Simulation summary

bare TiN(100) slab, reaction C4H11O3Si* + H2 → Si(nBu)(OH)3 + H* at a full inhibitor layer of butyltrihydroxysilane (bound by Si(nBu)(OH)3 → SiC4H11O3* + ½ H2; 5.6 per nm²), lateral cell area: 1.78 nm²; optB88-vdW//r2SCAN+rVV10 (remark: r2SCAN+rVV10 missed its lab check on layers' densities and losses); reaction energy (from the separated reactants to the adsorbed products) 2.46 eV; reaction energy (from the separated reactants to the separated products) 3.02 eV; desorption energy of the gaseous product 0.57 eV
methylated amorphous SiO2 (a model of SiOCH), with 2.8 Si-CH3 and 1.4 OH per nm², carrying the product of O-H* + Mo(cht)(CO)3 → O-Mo(CO)3(cht·H)*, reaction Mo(CO)3(cht·H)* + H2 → Mo(CO)2(cht·H)(H2)* + CO, lateral cell area: 1.45 nm²; HSE06-D3(BJ)//r2SCAN+rVV10 (remark: not checked against measurements; one patch of a glass that a learned potential made; the precursor's own reaction is doubtful; the slab may have a lower form); reaction energy (from the separated reactants to the adsorbed products) 0.63 eV; reaction energy (from the separated reactants to the separated products) 0.88 eV; desorption energy of the gaseous product 0.25 eV